SevenNet-0 (machine-learned potential) run on cubic TiRuCoGa intermetallic (F-43m), at p = 2 GPa finished: mean atomic volume = 13 A^3/atom
r²SCAN run on cubic LaAg₄In intermetallic (F-43m) (remark: doubtful: the gap is so narrow that the bands may be inverted) finished: electron effective mass m* = 0.95 m_e
LDA run on SrSi2-type BaSi₂, biaxially strained by +1% in the (111) plane finished: lowest zone-centre optic mode frequency (negative when imaginary) = 53.36 cm^-1
HSE run on rhombohedral CaZn₂Al intermetallic (R-3m) finished: computed energy band gap = 0.0 eV
HISS run on Y2Sc2As3S (Cmmm) finished: computed energy band gap = 0.0 eV
PET-OMat-S (machine-learned potential) run on trigonal Rh₂Al₂Sn intermetallic (P-3m1) finished: compression modulus = 134 GPa
r²SCAN+SOC run on tetragonal ordered Al₀.₅In₀.₅Se (P4/mmm) finished: DOS within ~0.4 eV of EF = 0.426 states/eV per atom, formation energy referenced to the Fm-3m phases of InSe and AlSe = 51.48 meV per atom
GGA-PBEsol run on GaAsSSe3 (P1) (remark: without LO-TO splitting) finished: maximum zone-center phonon frequency (no LO-TO splitting) = 371 cm^-1
vdW-DF-C09 run on CaLa2Al2 (Cmmm) finished: DOS within ~0.2 eV of EF = 1.312 states/eV per atom
r²SCAN run on rhombohedral ZnHfF₆ (zinc hafnium fluoride) (R-3) (remark: doubtful: two programs disagree under PBEsol) finished: formation energy = -3.5 eV/atom
LDA run on triclinic H4 Na4 S3 Te1 (P1) (remark: doubtful: it includes the strain energy of another functional's geometry) finished: formation energy = -0.6 eV/atom
MACE-MPA-0 (machine-learned potential) run on tetragonal Li₂NaAuO (lithium sodium gold oxide) (P4/mmm) finished: formation energy = -1.1 eV/atom
HSE run on orthorhombic Ge2 Mo1 Nb1 Si2 (Amm2) finished: formation energy = -0.3 eV/atom
SevenNet-0 (machine-learned potential) run on Mg2HfTiO6 (R3), +1.5% uniaxial strain along [0001], other dimensions held finished: strain energy = 1.929 meV per atom, axial stress under uniaxial loading (tensile positive) = 3.696 GPa
HSE run on MgTlO6Br (P312), on the lattice of MgTlO6I (remark: without LO-TO splitting) finished: maximum zone-center phonon frequency (no LO-TO splitting) = 652 cm^-1
PET-OMat-S (machine-learned potential) run on tetragonal Na₂CuNbS₄ (sodium copper niobium sulfide) (I-42m) (remark: without LO-TO splitting) finished: maximum zone-center phonon frequency (no LO-TO splitting) = 404 cm^-1
SevenNet-0 (machine-learned potential) run on Y5In (P4/mmm) finished: single-crystal elastic constant C44 = 5.11 GPa, ν_VRH = 0.437, polycrystalline longitudinal sound velocity = 3.210 km s⁻¹, transverse acoustic velocity vT in polycrystalline form = 1.073 km s⁻¹, elastic-constant Debye temperature TD = 115.8 K
GGA-PBEsol run on rhombohedral Mo₂Co₃Cu intermetallic (R-3m) finished: crystallographic density Dx = 10.10 g/cc, average nearest-neighbor distance = 2.450 Å, a-axis length = 4.669 Å, unit cell dimension c = 11.29 Å, ⟨d⟩ from the Mo site to its 16 NNs = 2.756 Å
GGA-PBEsol run on HfSiO4 (I41/amd), -1% biaxial strain in the (110) plane finished: computed lowest direct band-gap energy E_dir = 5.730 eV
PBEsol+DMFT run on cubic Co₂Si (cobalt silicide) (Fm-3m), at the lattice parameters of Ir₂Si finished: long-time d-shell moment in the paramagnet (maximum over sites) = 0.483 μB, maximum equal-time d-shell moment = 1.498 μB, effective mass enhancement = 1.823
r²SCAN run on monoclinic Al2 In2 N3 Sb1 (Pm) finished: DOS within ~0.4 eV of EF = 0.126 states/eV per atom, highest phonon frequency at q = 0 for the cell used in the calculation = 708.7 cm^-1
rev-vdW-DF2 run on tetragonal TaRu₂ intermetallic (I4/mmm) finished: DOS within ~0.2 eV of EF = 0.855 states/eV per atom, Fermi velocity averaged over the Fermi surface = 4.017 10⁵ m/s
r²SCAN run on monoclinic Ni₃Sn₄ intermetallic (C2/m), at p = 15 GPa finished: maximum distance from Ni to its first-shell neighbors = 2.648 Å, volume strain εV = -9.834 %
MACE-MPA-0 (machine-learned potential) run on Ba2LaTaO6 (R-3) finished: formation energy = -3.3 eV/atom
r²SCAN0 run on YRhTe (F-43m), -1.6% biaxial strain in the (111) plane finished: computed lowest direct band-gap energy E_dir = 1.713 eV
GAM run on GaVO4 (I-4) finished: isotropic shear modulus μ (Hill approximation) = 9.65 GPa, polycrystalline Young's modulus (Hill) = 22.13 GPa, single-crystal elastic constant C11 = 31.45 GPa, single-crystal elastic constant C12 = -13.23 GPa, single-crystal elastic constant C13 = 7.94 GPa
revTPSS run on L10 AuCu (P4/mmm), [001] axis strained uniaxially by -1.6% finished: DOS within ~0.2 eV of EF = 0.292 states/eV per atom
GGA-PBEsol run on cubic Cs₂SrFeO₆ (cesium strontium iron oxide) (Fm-3m) (remark: not the ground state; doubtful) finished: polycrystalline longitudinal sound velocity = 4.625 km s⁻¹, transverse acoustic velocity vT in polycrystalline form = 2.556 km s⁻¹, elastic-constant Debye temperature TD = 333.9 K
GGA-PBEsol run on orthorhombic NbMo intermetallic (Imma) finished: mean atomic volume = 16 A^3/atom
HSE06+D3(BJ) run on monoclinic NbS₂ (niobium sulfide) (Cm) finished: mean atomic volume = 18 A^3/atom
MACE-MPA-0 (machine-learned potential) run on monoclinic Hf₂TiMoN₄ (hafnium titanium molybdenum nitride) (P2/m) (remark: without LO-TO splitting) finished: maximum zone-center phonon frequency (no LO-TO splitting) = 522 cm^-1
HISS+SOC run on LaIrGe (P-6m2) finished: mean atomic volume = 22 A^3/atom